Calculated properties

formula  symmetry  case  theory  closest N-Al contact [Å]
Al  Fm-3m  Mn-N pair (Mn on Al's site and interstitial N), 108-site supercell, 3.43 Å apart, sharing 2 host neighbours, N beside 4 Al  DFT (r2SCAN)  1.84